Calculated properties

| Crystal | Symmetry | Method | Remark | Result |
|---|---|---|---|---|
| Sr2Ca2Zn2Bi3As | Cm | PET-OMat-S (machine-learned potential) | - | transverse elastic wave velocity in the polycrystal 1.934 km/s; elastic-constant Debye temperature TD 204.6 K |
| Ba2FeWO6 | Fm-3m | HSE12 | - | net magnetic moment μ 0.40 μ_B/atom |
| Ge1 Pt3 Si2 Ti1 Zr2 | Imm2 | DFT-r2SCAN | - | static dielectric constant 20.2 |
| Br6 In2 Na1 Y1 | R3 | DFT-PBEsol | doubtful | harmonic average of the effective mass of holes over crystal directions 5.391 m_e |